We ran r2SCAN shifted to the HSE06 gap on Cs3Mo2O6F3 [P63/mmc] and found that its refractive index at long wavelengths is 1.77, its electronic permittivity is 3.13, its refractive index at 589 nm is 1.80, its birefringence at long wavelengths is 0.198, its birefringence at 589 nm is 0.219 and its Abbe number is 35.